Calculations on K2NaBP2 (C2/m) with r²SCAN+rVV10 and r²SCAN yield an electron–LO-phonon coupling constant αe of 3.35, an electron polaron binding energy of 93 meV, an electron effective mass including polaronic renormalisation of 3.3 mₑ, a valence-band Fröhlich constant of 3.75, a hole polaron stabilization energy of 104 meV and an effective mass of the hole polaron of 4.9 mₑ.